orthorhombic barium zinc oxide(010) surface [Pna21], t_film = 11.0 Å / r2SCAN+D3(BJ) / surface energy σ 0.70 J m-2
tetragonal Nb2Mo(001) surface [I4/mmm], t_film = 14.6 Å / r2SCAN+rVV10 (remark: doubtful: it includes the strain energy of another functional's geometry) / surface energy σ 2.94 J m-2
orthorhombic BaHOBr(010) surface [Pnma], t_film = 4.3 Å / PBEsol+D3 (remark: doubtful: it includes the strain energy of another functional's geometry) / surface energy σ 0.45 J m-2
MgAgCuIn [F-43m], (110) surface, 6.9 Å film / r2SCAN (remark: doubtful: the cells may differ in a second way, such as a distortion that only some of them made, so their differences needn't come from the stated change) / surface energy σ 0.83 J m-2
trigonal Ru2RhAl3(10-10) surface [P-3m1], t_film = 14.6 Å / PET-OMat-S (machine-learned potential) / surface energy σ 2.50 J m-2
CoV [P63/mmc], (10-10) surface, 4.1 Å film / r2SCAN (remark: doubtful) / surface energy σ 2.88 J m-2
hexagonal Y3RuAl3Sn2(10-10) surface [P-62m], t_film = 12.4 Å / PBEsol / surface energy σ 1.22 J m-2
tetragonal YbNi4P2(001) surface [P42/mnm], t_film = 5.3 Å / PBEsol / surface energy σ 2.05 J m-2
monoclinic SrLaAgSe3(010) surface [P21/m], t_film = 8.5 Å / r2SCAN (remark: doubtful: it includes the strain energy of another functional's geometry) / surface energy σ 0.74 J m-2
tetragonal Sc3Ru2Ni(110) surface [P4/mmm], t_film = 9.0 Å / vdW-DF3-opt2 (remark: doubtful: it includes the strain energy of another functional's geometry) / surface energy σ 2.09 J m-2
tetragonal CaPt2Ga2(100) surface [I4/mmm], t_film = 4.1 Å / r2SCAN+rVV10 / surface energy σ 1.31 J m-2
tetragonal Hf4AlP(100) surface [I422], t_film = 13.1 Å / LDA (remark: doubtful: it includes the strain energy of another functional's geometry) / surface energy σ 2.68 J m-2
cubic Mn2Rh6B(111) surface [Fm-3m], t_film = 4.5 Å / r2SCAN+rVV10 (remark: doubtful: it includes the strain energy of another functional's geometry) / surface energy σ 2.45 J m-2
Sc6RuGa2 [P-62m], (10-10) surface, 6.6 Å film / HSE06 (remark: doubtful: it includes the strain energy of another functional's geometry) / surface energy σ 1.40 J m-2
hexagonal VIr3(0001) surface [P63/mmc], t_film = 6.5 Å / PBEsol / surface energy σ 2.95 J m-2
orthorhombic lead tetroxide(100) surface [Pbam], t_film = 13.6 Å / HSE06 / surface energy σ 0.23 J m-2